Computed values

crystal & symmetry & case & theory & remark & work function [eV] \\
\hline
MnGa$_{2}$S$_{4}$ & - & Fe$_\text{Mn}$ defect in a sheet, 1 of 4 replaced & DFT (PBE) & doubtful & 5.66 \\
(0001)-oriented KMo$_{3}$Te$_{3}$ surface & #176 & 11.4 Å thick layer & DFT (PBEsol) & - & 4.41 \\